{"compound": "Cs2GaAlTe4", "space_group": "C2", "method": "HSE06 hybrid DFT", "calculated E_gap [eV]": 2.4}
{"compound": "NaNiPtSi3", "space_group": "P-3m1", "method": "r²SCAN+rVV10", "incompressibility [GPa]": 53}
{"compound": "K3SbO4", "space_group": "P2/c", "system": "(10-1) facet", "method": "r²SCAN+rVV10", "surface energy [J m⁻²]": 0.5}
{"compound": "GaCH3Te", "space_group": "C2", "method": "r²SCAN+rVV10", "volumetric mass density [g/cm3]": 3.74, "E_hull (compound itself excluded from the hull) [meV per atom]": 17, "E_coh [eV atom⁻¹]": 3.65}
{"compound": "Mo5OsSi12", "space_group": "C2/m", "method": "r2SCAN meta-GGA", "shear modulus of elasticity [GPa]": 171, "Young's modulus of elasticity [GPa]": 408}
{"compound": "TaZnGa2", "space_group": "I-4m2", "method": "r2SCAN meta-GGA", "shear modulus of elasticity [GPa]": 89.5, "Young's modulus of elasticity [GPa]": 222}
{"compound": "Pt5Ag10Sn", "space_group": "R-3m", "method": "r2SCAN meta-GGA", "cell volume per atom [Å³ per atom]": 17}
{"compound": "Y11HfGe6Se6", "space_group": "C2", "method": "HSE06 hybrid DFT", "total magnetic moment per atom [Bohr magnetons per atom]": 0.0}